Calculated properties

## GaNi2Zr2Sb (space group No. 122)
SevenNet-l3i5 (machine-learned potential) results
G_Hill: 35.30 GPa
Hill-averaged Young's modulus: 96.72 GPa
second-order elastic constant C11: 194.1 GPa
second-order elastic constant C12: 88.98 GPa
second-order elastic constant C13: 89.50 GPa
second-order elastic constant C33: 191.2 GPa

## Ru3Nb5 (space group No. 123)
PET-OMAD-S (machine-learned potential) results
B_0: 214 GPa

## Zn6S5Se (space group No. 1), neutral V_Zn (site 3 of 6), periodic cell with 36 atoms
DFT (PBEsol) results
theoretical ε(lowest unoccupied) − ε(highest occupied): 0.000 eV

## Zn3Hg4CdS8 (space group No. 156), Mg_Zn (site 3 of 3), 1 out of 9
HSE06 hybrid DFT results
remark: doubtful: it includes the strain energy of another functional's geometry
substitutional energy: -1.37 eV

## ZnNi8Co2(100) surface (space group No. 12), 12.2 Å thick
r2SCAN meta-GGA results
net spin moment: 0.83 Bohr magnetons per atom

## Mg3HgTe4 (space group P-43m), Br substituting for Te, 1 in 16
DFT-LDA results
remark: doubtful: it includes the strain energy of another functional's geometry
substitutional energy: -0.19 eV

## Ag2Pt2ScY (space group No. 6)
HSE06 hybrid DFT results
theoretical E_gap: 0.00 eV

## Zn2AgY3(110) surface (space group No. 123), 5.0 Å thick
HSE06 hybrid DFT results
work function φ: 3.27 eV

## CuNiLi2O4 (space group No. 10), Ag_Ni, 1 out of 4
DFT (PBEsol) results
electronic density of states near the Fermi level (within about 0.4 eV): 0.243 states/eV per atom

## CaRuPtSi2 (space group I-4m2), neutral Ru-on-Pt antisite, 25-atom cell, from the pure elements
MACE-MPA-0 (machine-learned potential) results
E_f: 0.64 eV

## LiVSe2 (space group R3m), (11-20) surface, 16.8 Å film
PET-OMAD-S+D3(BJ) (machine-learned potential) results
specific surface energy: 1.59 J m⁻²

## TiNbMo14 (space group Cmmm), neutral Nb-on-Mo antisite (site 3 of 6), 32-atom cell
r²SCAN-L results
electronic density of states near the Fermi level (within about 0.4 eV): 0.570 states/eV per atom

## PtCoSe4, ultrathin sheet
N12 results
electronic density of states near the Fermi level (within about 0.4 eV): 0.761 states/eV per atom

## WTaSSe3 (space group No. 8), P_Se (site 1 of 6), 1 out of 12
r²SCAN+D3(BJ) results
cell length a: 26.19 Å
cell length b: 3.347 Å
c-axis lattice parameter: 5.776 Å
⟨d_NN⟩ (dopant site, 3-fold coordination): 2.428 Å
ΔV_atom/V_atom: -0.331 %

## Zn2MgP2, (11-20) thin film, ≈8-Å-thick layer with the outermost Zn substituted by Cu, indices in the ordered crystal's lattice basis
r2SCAN meta-GGA results
electronic density of states near the Fermi level (within about 0.2 eV): 0.372 states/eV per atom

## CdZn2STe2 (space group C222), neutral Cu interstitial, 24-atom cell, from the pure elements
HSE06 hybrid DFT results
remark: doubtful: it includes the strain energy of another functional's geometry
E_f: 1.23 eV